Calculated properties

formula; symmetry; system; method; remark; result
GaAs; -; O replacing As neighboring the H interstitial, charge +1, spin 1/2, about Cs symmetry, nucleus: Ga with 1 H at 2.26 Å and 3 As at 2.43 to 2.45 Å, with the most spin; PBEsol on HSE06 geometries; "this charge is never the stable one; the isotropic part lacks core polarization"; "isotropic hyperfine parameter a(⁶⁹Ga) 656 MHz; ⁶⁹Ga anisotropic hyperfine parameter b (A∥ = a + 2b) 79.5 MHz"
rock salt Al0.75Sc0.25N with Si on 4.17% of the cation sites and C on 4.17% of the anion sites; -; stress-free, one quasi-random Al34Sc12Si2C2N46 cell; DFT-PBEsol; not checked against measurements; unit-cell edge length a 4.175 Å
polar orthorhombic (Pca21) Hf0.5Zr0.5O2; -; (011) film at 0% biaxial strain, one quasi-random Hf16Zr16O64 cell, uniform polarization reversal with oxygen crossing the cation planes, through Pbcm; r²SCAN+rVV10; -; "volume per cation site at the transition state 32.69 Å^3; calculated energy gap (at the transition state) 4.70 eV"
a-Ga-Zn-O (cation ratio Ga:Zn = 1:2); -; "Zn atom (bonded to 4 O; 2.72 Å from the defect) at interstitial H (charge -1; as a hydroxyl; nearest metals Zn at 2.4 Å, Zn at 2.5 Å, Ga at 2.6 Å, Zn at 2.7 Å and Ga at 3.2 Å)"; DFT-r2SCAN; "not checked against measurements; a learned potential made the glass; the structure isn't a minimum in HSE06; metals trap two of the electrons, and in HSE06 such forms are almost never as stable as charge +1; includes a lasting rearrangement of the glass; without the cell's charged background, about 0.2 eV higher per unit of positive charge; with the core hole its sign may differ"; "Zn 1s binding energy shift without final-state effects, relative to the Zn average in the defect-free film -0.80 eV; initial-state chemical shift of the Zn 1s XPS binding energy from the same atom's defect-free value -0.28 eV"
reaction Co(tmeda)* → Co(CH3N(CH2)CH2CH2N(CH3)CH3)* + H* on Co/Si-terminated CoSi2(110); -; tmeda: tetramethylethylenediamine; RPBE//rev-vdW-DF2; this method puts whole depositions too far uphill; reaction energy relative to isolated adsorbed species, without coadsorbate interactions 0.19 eV
cubic Zr₃Al; Pm3̄m, cubic; randomly distributed Zr_Al substitutional defects, 23% of Al sites, equivalent to 5.8 per 100 total lattice sites; DFT-PBEsol; -; "typical Al–Al nearest-neighbor distance 4.34 Å; typical interatomic distance from aluminum to the closest zirconium atom 3.03 Å; typical Zr–Zr nearest-neighbor distance 3.05 Å"
β-phase Si₃N₄(0001) functionalized with 6.0 NH₂ nm⁻² and 6.0 NH nm⁻²; -; recoil ejection of N from the surface, kick along the outward normal to the N atom, which has 3 N-Si bonds to the surface and lies 2.10 Å below the highest atom, 1.50 nm² cell at 0 K, one trajectory after a recoil of 13.11 eV, the departing fragment being the kicked atoms with any ligands that hung on them, less any that have broken away; r²SCAN molecular dynamics; -; "rise of the departing fragment at 4.08 fs 0.54 Å; rise of the departing fragment at 8.67 fs 1.07 Å; rise of the departing fragment at 13.68 fs 1.50 Å; rise of the departing fragment at 23.83 fs 2.02 Å; rise of the departing fragment at 38.83 fs 2.51 Å; rise of the departing fragment at 67.33 fs 3.01 Å"
a-Ga-Zn-O (cation ratio Ga:Zn = 5:1); -; O atom (neighbours Ga at 1.85 Å (which has 4 O), Ga at 1.92 Å (5 O), Zn at 2.02 Å (4 O)), melt-quench model no. 8, without defects, 1 eV smearing, energy calibration from the experimental ZnO peak position; r²SCAN with half a core hole; "not checked against measurements; a learned potential made the glass"; "O K-edge absorption cross section at the 1st of 3 peaks 1.23 Mb; O K-edge absorption cross section at the 2nd of 3 peaks 0.93 Mb; σ_peak (O K-edge XAS, peak 3 of 3) 0.96 Mb"